## diamond cubic Si (Fd-3m), Au on Si's site next to interstitial Li, charge 0, spin 1, about C3v symmetry, nucleus: Si with 3 Si at 2.35 to 2.36 Å, 1 Au at 2.45 Å and 1 Li at 2.70 Å, 2.45 Å from the atom with the most spin, mean of 3 alike
HSE06 results
remark: the ground state is unsure; the isotropic part lacks core polarization
isotropic hyperfine constant a(²⁹Si): -55.8 MHz
anisotropic ²⁹Si hyperfine constant b (A∥ = a + 2b): -14.7 MHz

## SiO$_{2}$(101) (α-cristobalite, 4.9 single silanols/nm²), band of the rock of CH3 bonded to N (mixed with the bend of NH bonded to C and Hf; the lower in wavenumber of 2 such; one mode per cell) at the reacting site after the step O-HfCl3* + MeNH2 → O-HfCl2(NHMe)* + HCl (earlier: HfCl4 binds at O-H and loses Cl as HCl), 1.6 nm² supercell
PBEsol results
remark: not checked against measurements; another conformer than in r2SCAN+rVV10; the product may have lower forms
IR intensity per cell with the field normal to the surface: 30 km/mol

## polar orthorhombic hafnium(IV) oxide (Pca2$_{1}$), H$_{\mathrm{i}}$-La$_{\mathrm{Hf}}$ pair, charge -1, spin 1/2, about C1 symmetry, nucleus: Hf with 7 O at 2.00 to 2.29 Å and 1 H at 2.21 Å, 2.21 Å from the atom with the most spin
PBEsol on HSE06 geometries results
remark: this charge is never the stable one; the electron may be partly the host's own; the isotropic part lacks core polarization
isotropic hyperfine coupling constant of ¹⁷⁷Hf: 7.47 MHz
dipolar ¹⁷⁷Hf hyperfine coupling constant T (A∥ = a$_{iso}$ + 2T): 6.52 MHz

## reaction SiH$_{2}$Cl$_{2}$* → SiHCl$_{2}$* + H* on Si-terminated CoSi$_{2}$(111) precovered with 1.3 iPr-amd per nm², 1.49 nm² cell, iPr-amd: N,N'-diisopropylacetamidinate
RPBE//rev-vdW-DF2 results
remark: the clean surface's cell may differ in width; the clean surface's value is doubtful; it binds differently on the clean surface
ΔΔE_TS (covered − clean, each vs. gas phase): 1.39 eV

## sublimation Zn(C4H7)2(s) → Zn(C4H7)2(g) (C4H7 has SMILES [CH-]=C(C)C), chain structure, space group P21, 16 formula units per primitive cell
PBE0-D4//rev-vdW-DF2 results
remark: the same calculation in rev-vdW-DF2 missed its lab check on differences between like compounds
sublimation energy excluding zero-point and thermal contributions: 95.3 kJ mol⁻¹
ΔH$_{sub}$(298 K) estimated as ΔE$_{static}$ − 2RT: 90.4 kJ mol⁻¹
D4 vdW part of the vibrationless sublimation energy: 87.1 kJ mol⁻¹

## bixbyite diindium trioxide, H$_{\mathrm{i}}$-C$_{\mathrm{O}}$ pair, net magnetization 0 μB (q = +3), 1 μB (q = +2), metastable geometry for q = +3
r²SCAN results
remark: it has rearranged away from the named sites; one charge is never the lowest (negative U); from an extrapolated curve; such barriers missed their lab check, and real ones can be far lower
classical thermal barrier for electron capture from the 1D configuration-coordinate model, starting charge state +3: 0.00 eV
Marcus barrier for electron capture in charge state +3: 0.00 eV

## diamond (carbon), In$_{\mathrm{C}}$, spin-polarized, total moment 2 μB at charge state +1 and 1 μB at charge state 0
DD-r2SCAN results
mass-weighted lattice relaxation ΔQ between the +1 and 0 charge states: 0.55 amu^½ Å
largest atom displacement on changing charge state, +1/0: 0.04 Å

## Mo at the coherent Σ3 (112)[1$\bar{1}$0] twin STGB of W (bcc), 1.36 at/nm² of solute
r²SCAN results
remark: this method missed its lab check
most negative segregation energy among the sites, from the most stable site in bulk W (negative = attractive): -0.05 eV